{"formula": "OH-terminated amorphous SiO₂ (4.1 OH nm⁻²)", "case": "Si atom (in C2H7O3Si; bonded to 3 O, and to O of the surface) of the adsorbed product of the step O-Si(OMe)3* + H2O → O-Si(OH)(OMe)2* + MeOH (earlier: Si(OMe)4 binds at O-H and loses OMe as MeOH), θ = 0.69 nm⁻²", "xc": "PBEsol ΔSCF on r²SCAN+rVV10 geometries", "remark": "its lab check passed, but had no case like this; one small patch, and a learned potential made the glass; the surface is metastable, as it has a lower form; the product may have lower forms", "Si 2p3/2 core-level binding energy (CLBE, from the surface's pre-adsorption vacuum level, aligned to one measured peak) [eV]": 107.98, "binding energy offset of the silicon 2p3/2 photoemission peak from the substrate's own peak [eV]": -0.61}
{"formula": "bare (101̄0)-oriented β-Si₃N₄ surface", "case": "Si atom (in Cl2Si; bonded to 2 Cl, and to 2 N of the surface) of reacted SiCl4 (split into Cl2Si (on N) and 2 × Cl (on Si)), θ = 0.76 nm⁻²", "xc": "HSE06 ΔSCF on r²SCAN+rVV10 geometries", "remark": "its lab check passed, but had no case like this; other products may be lower", "Si 2p3/2 core-level binding energy (CLBE, from the surface's pre-adsorption vacuum level, aligned to one measured peak) [eV]": 108.59, "binding energy offset of the silicon 2p3/2 photoemission peak from the substrate's own peak [eV]": 1.16}